First-principles data

Calculations on monoclinic ordered Hf0.5Zr0.5S2 (P2/m) ((001) biaxial strain, ε = -2.4%) with HSE06+D3(BJ) yield a calculated direct gap Eg,dir of 1.671 eV.